First-principles data

r2SCAN+rVV10 run on ordered MgS₀.₂Se₀.₈ in Immm, +1.2% [010] uniaxial strain finished: calculated smallest direct gap = 2.498 eV
MGGAC run on NaLiCuPS₄ in I-4, biaxially strained by -1.6% in the (001) plane finished: calculated smallest direct gap = 2.709 eV
GW (G0W0@HSE06) run on calcium zinc oxide Ca₂ZnO₃ in Cc finished: calculated smallest direct gap = 5.008 eV
r2SCAN meta-GGA run on Ag3AlIn2Te6 in C2 finished: calculated smallest direct gap = 0.455 eV
HSE06 hybrid DFT run on Na₃Sr₃AsSb₂ in P-62m, P = 6 GPa finished: calculated smallest direct gap = 1.661 eV
ωB97X run on strontium tin sulfide SrSnS₂ in Pm (remark: doubtful) finished: calculated smallest direct gap = 4.335 eV
PBE0 run on Cs₄H₄TeS₃ in Cm finished: calculated smallest direct gap = 3.090 eV
mTASK run on strontium tin oxide Sr₆SnO₈ in Fm-3m finished: calculated smallest direct gap = 5.204 eV